Calculated properties

compound, symmetry, system, functional, result
Pb₂Sn₂SeS₃, -, isolated sheet, PET-MAD-S 1.6 (machine-learned potential), mean 2D Young's modulus 44.35 N/m
cubic Sn₃SiC₄, P4̄3m, -, LDA, volume per atom 14 Å3/atom
TiTa2N3, I4/mmm, -, LDA, mean density of states in a window of roughly ±0.2 eV centred on E_F 0.428 states/eV per atom
orthorhombic Nb₂AsP(1 0 0) surface, Imm2, 8.4 Å slab, LDA, average nearest-neighbor distance ⟨d_NN⟩ 2.463 Å; vertical distance between the film's topmost and bottommost nuclei 6.843 Å; shortest interatomic distance 2.337 Å
trigonal TiSiC₂(112̄0) surface, P3m1, 8.0 Å slab, PBE, E_surf 1.9 J/m²
anti-CdI2-type Ti2O, P-3m1, "(11-20) surface, 6.0 Å film", PBE, E_surf 2.1 J/m²
cubic Lu₃ScS₄, Pm3̄m, -, PBE, mean density of states in a window of roughly ±0.4 eV centred on E_F 0.490 states/eV per atom
cubic BAs, F-43m, "(110) surface, 10.2 Å film", HSE06, VBM depth below vacuum 5.6 eV